Simulation summary

Task: estimate the r2SCAN result for Y incorporated on the Hf sublattice paired with the H interstitial in monoclinic hafnium dioxide (space group P2₁/c) (charge 0, atom: Y with 7 O at 2.15 to 2.35 Å and 1 H at 2.71 Å, part of the defect).
Answer: net Bader charge on Y in the ground state 2.23 e

Q: What does transition-state theory on rev-vdW-DF2//r2SCAN+rVV10 give for tricarbonyl(trimethylenemethane)ruthenium adsorbed on a full inhibitor layer of butanal (bound by butanal → C4H7O* + ½ H2; 4.0 per nm²), less one molecule per cell, on clean tungsten (110) surface (A = 1.48 nm² per cell) (remark: not checked against measurements; it binds more strongly between the inhibitors; with estimated vibrations)?
A: The k_B T² d ln k_des/dT for molecular desorption at 250 °C is 0.93 eV, the common logarithm of k_des in s⁻¹ for the molecularly adsorbed species leaving intact at 150 °C is 9.7 and the common logarithm of k_des in s⁻¹ for the molecularly adsorbed species leaving intact at 250 °C is 11.9.